Crystal  Case  Theory  Remark  Result
CH₂C(O)CHC(CH₂)O adsorbed on Rh(111) with a precoverage of 6.0 CO nm⁻²  surface cell area 1.01 nm²  rev-vdW-DF2  -  shortest bond from adsorbate C to surface Rh 2.13 Å; shortest bond from adsorbate O to surface Rh 2.05 Å; longest C-C bond length within the adsorbate 1.47 Å; longest C-O bond length within the adsorbate 1.32 Å
wurtzite GaN with Y on 8.33% of the cation sites  (0001) film at -3% biaxial strain, one quasi-random Ga44Y4N48 cell, uniform polarization reversal through the layered hexagonal structure  LDA  -  spontaneous polarization (half the charge switched along c) 143.7 μC/cm²
gas-phase electron-impact dissociative ionization RuH₂ + e⁻ → H⁺ + RuH + 2e⁻  -  r2SCAN-D4//ωB97X-D3(BJ)  not checked against measurements  thermochemical threshold energy at 0 K 16.26 eV
gas-phase reaction P(OMe)3 + NH3 → P(NH2)(OMe)2 + MeOH  -  r2SCAN-D4//PBE0-D3(BJ)  not checked against measurements  reaction enthalpy at 298 K 38.2 kJ/mol
reaction Ti(CH3NCH2)(N(CH3)2)* → Ti(N(CH3)2)* + CH3NCH2* on Si-terminated C54-TiSi2(111)  -  harmonic transition-state theory on rev-vdW-DF2  this method missed its lab check on barriers  log10 of the forward rate constant in s⁻¹ (200 °C) 4.0; log10 of the forward rate constant in s⁻¹ (300 °C) 5.5; log10 of the forward rate constant in s⁻¹ (400 °C) 6.5; log10 of the backward rate constant in s⁻¹ (300 °C, per site at unit coverages) 3.0
Se grain-boundary diffusion in fcc Ag along the Σ5 (210)[001] symmetric tilt boundary  -  RPBE  the same calculation in r2SCAN missed its lab check; may depend on the cell's width  migration barrier of the pair of substitutional Se and a vacancy on Ag sites (along [001]) 0.41 eV; migration barrier of the pair of substitutional Se and a vacancy on Ag sites (along [1-20]) 0.51 eV; migration barrier of the Se interstitial or interstitialcy (along [001]) 0.39 eV; migration barrier of the Se interstitial or interstitialcy (along [1-20]) 0.37 eV
Ge-doped m-Hf₀.₅Zr₀.₅O₂ (P21/c), 9.38 cat% Ge  fully relaxed Zr₁₅Hf₁₄Ge₃O₆₄ supercell, one special quasi-random structure  LDA  -  mean static permittivity (at fixed strain) 18.4; lowest principal static permittivity (at fixed strain) 15.6; middle principal static permittivity (at fixed strain) 18.7; highest principal static permittivity (at fixed strain) 20.8
complex-formation step [Mn(HO₂)₂(H₂O)₄]⁺ + HO₂⁻ → [Mn(HO₂)₂(H₂O₂)(OH)(H₂O)₂] + H₂O in aqueous medium  ligand, in any protonation state: peroxide  r2SCAN-D4/SMD//B3LYP-D4 with 12 explicit outer waters  the same calculation in ωB97M-V/SMD missed its lab check; the method's mean absolute error on like measurements is 1.9 log units  log10 of the binding constant at 25 °C 4.8
low-density non-crystalline InGaZnO₄ (mass density 4.75 g/cm³)  O atom (bonded to 1 Ga and 2 Zn; 3.17 Å from the defect) at an O vacancy holding one H (charge -1; as H on metal; the missing O was bonded to 2 In and 1 Zn; nearest metals In at 2.1 Å, In at 2.1 Å, Zn at 2.2 Å, Zn at 2.7 Å and Zn at 3.6 Å)  r²SCAN  not checked against measurements; a learned potential made the glass; metals trap two of the electrons, and in HSE06 such forms are almost never as stable as charge +1; without the cell's charged background, about 0.2 eV higher per unit of positive charge; with the core hole its sign may differ  initial-state O 1s binding-energy shift (relative to its element's mean in the defect-free film) -0.36 eV; initial-state O 1s binding-energy shift (relative to the same atom without the defect) -0.04 eV
c(4×4)α reconstruction of clean GaAs(001)  reaction PH3(g) → PH2* + H* (dissociative adsorption; PH2 goes to the Ga atom and H to the As atom) at the two atoms of one dimer (bare Ga and bare As), dimer at the centre of its block, simulation cell of 1.28 nm²  HSE06-D3(BJ)//r2SCAN+rVV10  not checked against measurements  adsorption energy before reaction (negative if bound) -0.91 eV; reaction energy (from the separated reactants to the product) -0.59 eV
amorphous SiO₂ surface with an OH density of 4.1 nm⁻²  inhibitor layer of pyridine (bound by pyridine → pyridine*), 0.7 molecules per nm² in a 1.45 nm² surface cell  transition-state theory on ωB97M-V//r2SCAN+rVV10  r2SCAN+rVV10 missed its lab check on layers' densities and losses; one patch of a glass that a learned potential made; the slab has a lower form; this layer may not form  log10 of the rate constant of molecular desorption in s⁻¹ (150 °C) 4.4; log10 of the rate constant of molecular desorption in s⁻¹ (250 °C) 6.8; log10 of the rate constant of molecular desorption in s⁻¹ (350 °C) 8.3; log10 of the rate constant of molecular desorption in s⁻¹ (450 °C) 9.5
decomposition of surface-bound SiH₂CH₃ to surface-bound SiHCH₃ and hydrogen adatom on Ni(111)  -  harmonic transition-state theory on RPBE//rev-vdW-DF2  -  log10 of the forward rate constant in s⁻¹ (200 °C) 13.0; log10 of the forward rate constant in s⁻¹ (300 °C) 13.1; log10 of the forward rate constant in s⁻¹ (400 °C) 13.1; log10 of the backward rate constant in s⁻¹ (300 °C, per site at unit coverages) 10.5
a free-standing (011) film of 6 cation layers cut from polar orthorhombic (Pca21) HfO2  polar axis c, with 3 H2O taken up on each face and 1 × (H⁺ taken off on the positive face and H⁺ added on the negative face) per 37 Å² cell  LDA on r2SCAN+rVV10 geometries  not checked against measurements; some molecules are loosely bound and turn easily; sensitive to the arrangement of H  vacuum level at the polarization's positive face minus that at its negative face -0.31 eV
amorphous In-Ga-O with In:Ga = 1:1  O atom (bonded to 1 In and 2 Ga at 1.81 to 2.12 Å) (the higher in coupling of 2 such), defect-free, melt-quenched sample 4  r²SCAN  such values missed their lab check; a learned potential made the glass  quadrupole coupling C_Q of ¹⁷O 6.48 MHz; field-gradient asymmetry η 0.39
dissociation of adsorbed HCO into adsorbed CO and H on the N/Ti-terminated TiN(100) surface  -  rev-vdW-DF2  not checked against measurements  reaction energy (each species adsorbed separately) 0.37 eV
aqueous cleavage of the Hf-N bond of Hf(NH2)3-NHHf(NH2)3 (a cluster model of a nitrogen-rich nitride of Hf) by acid hydrolysis with H3O⁺  hydrolytic pathway, 1 M etchant, 3 added explicit waters  ωB97M-V/C-PCM//B3LYP-D4  this method missed its lab check; includes the metal's uptake of water; the metal may hold too few waters; forms with a further bridge, which can be much lower, were left out  Gibbs energy of the reactant complex relative to the separated reactants (25 °C) -478.2 kJ/mol; Gibbs energy of the transition state relative to the separated reactants (Hf-N breaks, 25 °C) -444.3 kJ/mol; Gibbs energy of the product complex relative to the separated reactants (25 °C) -449.9 kJ/mol